Simulation summary

ωB97M-V/SMD//B3LYP-D4 run on the aqueous cleavage of the Si-O bond of Si(OH)2-O in the ring Si(OH)2O(SiH2O)4 (a cluster model of SiO2) by H2F3⁻, 3 further explicit waters, etchant at 1 mol/L, associative path (remark: this method missed its lab check) finished: electronic energy of the reactant complex relative to the separated reactants = -62.3 kJ/mol, electronic energy of the first transition state relative to the separated reactants (Si-F forms and H transfer) = -39.1 kJ/mol, electronic energy of the intermediate relative to the separated reactants (adduct) = -56.5 kJ/mol, electronic energy of the second transition state relative to the separated reactants (Si-O breaks and 2 H transfers) = -36.2 kJ/mol, electronic energy of the product complex relative to the separated reactants = -71.8 kJ/mol